Computed values

TaNb₄W₄ [No. 139] / DFT-r2SCAN / compression modulus 233 GPa
Sr₆YRh(BO₃)₆ [No. 148] / DFT-r2SCAN / compression modulus 92 GPa
La₂AgZn₁₆ [No. 160] / DFT-r2SCAN / compression modulus 88 GPa
TiPd₈ [No. 139] / DFT-r2SCAN / compression modulus 189 GPa
SmBS₃ [No. 33] / DFT-r2SCAN / compression modulus 60 GPa
Ba4Rh3ZrO12 [R-3m] / DFT-r2SCAN / compression modulus 130 GPa
Sr₂Zn₁₅Ga₂ [No. 166] / DFT-r2SCAN / compression modulus 73 GPa
Ti₂IrB₂ [No. 127] / DFT-r2SCAN / compression modulus 261 GPa
CaNiIn2 [Cmcm] / DFT-r2SCAN / compression modulus 64 GPa
HfRh₈ [No. 139] / DFT-r2SCAN / compression modulus 257 GPa
Y3ScZn [Cmcm] / DFT-r2SCAN / compression modulus 50 GPa
Y₄AlSeS₂ [No. 10] / DFT-r2SCAN / compression modulus 76 GPa
PdZn7 [Fm-3m] / DFT-r2SCAN / compression modulus 113 GPa
ZrTaV₂Ge₂ [No. 99] / DFT-r2SCAN / compression modulus 164 GPa
Pd₁₄AlSn [No. 123] / DFT-r2SCAN / compression modulus 180 GPa
LaYbO₃ perovskite / DFT-r2SCAN / compression modulus 151 GPa